Simulation summary

Compound  Symmetry  Functional  Formation enthalpy [eV per atom]
Rb2Lu4Cu4S9  C2/m  r²SCANh  -1.65